First-principles data

Na2CaTaAs3 (space group Pnma, no. 62); HSE06; computed Eg: 1.39 eV
LiScC (space group F-43m); r2SCAN; net magnetization: 0.00 Bohr magnetons per atom
Fe2O(NO3)4 (space group Fdd2, no. 43), (010) slab; r²SCAN+U+rVV10; surface energy γ: 0.26 J/m2
VP2O7 (space group P-1, no. 2); r²SCAN+U (remark: the magnetic order is undecided); largest site-resolved magnetic moment: 0.80 μ_B; magnetization: 0.00 T; lowest energy among non-FM spin configurations, referenced to FM: 0.0 meV per magnetic atom
CsMo2O6 (space group Cmmm, no. 65); r2SCAN; net magnetization: 0.00 Bohr magnetons per atom
roquesite (CuInS2); r2SCAN; theoretical density: 4.75 g/cc; decomposition energy (negative if stable): -43 meV per atom; E_coh: 3.68 eV per atom [experiment: density 4.8 g/cm³ (roquesite)]
SiSe2 (space group P2/c, no. 13); r²SCAN+rVV10; net magnetization: 0.00 Bohr magnetons per atom
Bi2CrV2WO14 (space group P-1, no. 2); r²SCAN+rVV10; ΔEf: -2.05 eV per atom